First-principles data

PBEsol gives Na₂LiWO₃F₃ (space group R3, no. 146) a shear modulus (Hill average) of 25.58 GPa, a Young's modulus (Hill average) of 65.54 GPa, an elastic constant C11 of 88.53 GPa, an elastic constant C12 of 31.41 GPa, an elastic constant C13 of 30.92 GPa and an elastic constant C33 of 85.79 GPa. HSE06 predicts that Sc₄NiIr₃ (space group I4/mmm, no. 139) has a density of states within about 0.2 eV of the Fermi level of 0.317 states/eV per atom. PBEsol predicts that LiAlS₂ (space group I-42d, no. 122) has a computed smallest direct gap of 3.373 eV. HISS predicts that BaCaSb₂N₂ (space group P-4m2, no. 115) (remark: doubtful) has a density of states within about 0.2 eV of the Fermi level of 0.304 states/eV per atom. PBEsol predicts that Pb3S2Cl2 (space group C2/m) has a volume of 31 Å³ per atom. PBEsol predicts that FrRbAg₂Te₂ (space group P-3m1, no. 164) (under 1.5 GPa pressure) has a volume of 33 Å³ per atom. DD-r2SCANH predicts that Na2InPS4 (space group I-42m) has a computed band gap of 3.7 eV. HSE06 gives ordered Ti₃Ge₀.₅Si₀.₅ (space group P-6m2, no. 187) a formation energy of -0.5 eV per atom. DD-r2SCANH gives CsCd₂GaSe₄ (space group I-42m, no. 121) a computed smallest direct gap of 1.372 eV. r²SCAN gives SnSi₆C (space group Pm, no. 6) (-1.5% equibiaxial strain in (100)) a lattice constant a of 6.155 Å, a lattice constant b of 3.621 Å, a lattice constant c of 6.502 Å, a density of 3.429 g/cm³, a mean distance to the nearest neighbour of 2.149 Å and a shortest distance from Sn to its first shell of neighbours of 2.536 Å. r²SCAN gives chalcopyrite AgGaSe2 (space group I-42d) a computed smallest direct gap of 0.806 eV. As measured, AgGaSe2 (I-42d) has a band gap of 1.83 eV. LDA predicts that Ag₄Cd (space group Immm, no. 71) (in the unit cell of Ag₄Zn) has a density of states within about 0.2 eV of the Fermi level of 0.269 states/eV per atom. optB88-vdW gives Co2Fe3 (space group C2/m) a density of states within about 0.2 eV of the Fermi level of 0.844 states/eV per atom, a spin polarisation near the Fermi level of -60.85 % and a largest spin moment on one atom of 2.547 μB. r²SCAN gives K₂HgTe (space group Fm-3m, no. 225) a hole mass (harmonic mean over directions) of 0.556 m_e. HSE06 gives Hf3S (space group R-3c) a volume of 21 Å³ per atom. LDA gives CsNaTiO3 (space group Cmcm) (remark: doubtful: it includes the strain energy of another functional's geometry) a formation energy of -2.7 eV per atom. PET-MAD-S 1.6+D3(BJ) (machine-learned potential) predicts that LuRhF6 (space group R-3) has a bulk modulus of 24 GPa. r2SCAN+rVV10 predicts that PbIn₄P₄Se (space group R3m, no. 160) has a formation energy of -0.3 eV per atom. PET-MAD-S 1.6 (machine-learned potential) predicts that Y3LuCo4 (space group Cm) (at 2.5 GPa) (remark: without LO-TO splitting) has a highest zone-center phonon frequency of 290 cm⁻¹. LDA gives CaMgSe₂ (space group P4/mmm, no. 123) a mean electron effective mass of 0.27 electron masses. HSE06 gives Fe3Al (space group Fm-3m) (+3.6% biaxial strain in the (111) plane, other dimensions held) a net magnetic moment of 2.1 μB per atom. As measured, unstrained Fe3Al (Fm-3m) has a saturation moment per atom of 1.3 μB. DD-RSH-CAM+SOC gives RbScTe₂ (space group R-3m, no. 166) ([1-100] axis strained uniaxially by +0.5%) a computed smallest direct gap of 2.368 eV. rVV10 gives SnGeSSe (space group Pmn2₁, no. 31) a volume of 25 Å³ per atom. HSEsol predicts that Li2GaAlO4 (space group I-4) has a lowest optical phonon at the zone centre (negative if imaginary) of 260.6 cm⁻¹. HSE06 predicts that Pd₅In (space group Cmmm, no. 65) has a formation energy of -0.5 eV per atom. LDA gives GaScAl₃N₅ (space group P1, no. 1) (remark: doubtful: it includes the strain energy of another functional's geometry) a formation energy of -1.5 eV per atom. PBEsol predicts that NaGaSTe (space group Cc, no. 9) has a lowest optical phonon at the zone centre (negative if imaginary) of 36.88 cm⁻¹, a mean electronic relative permittivity of 6.027 and a long-wavelength refractive index (mean over directions) of 2.455. MS-PBEl predicts that HfPdNiAl (space group F-43m, no. 216) has a formation energy of -0.7 eV per atom. HISS predicts that Ga₇NAs₆ (space group R3, no. 146) has a computed band gap of 1.5 eV. LDA gives SeOCl₂ (space group P2₁/m, no. 11) (remark: doubtful: it relaxed to a cell whose proportions differ from the given one's by over 8%) a lowest optical phonon at the zone centre (negative if imaginary) of 42.71 cm⁻¹. PET-MAD-S 1.6+D3(BJ) (machine-learned potential) gives Ba4Au2AsP (space group P2/m) a formation energy of -1.1 eV per atom. r²SCAN gives LuScAu₂O₆ (space group P2/m, no. 10) (+4.5% equibiaxial strain in (100)) (remark: without LO-TO splitting) a highest zone-center phonon frequency of 743 cm⁻¹.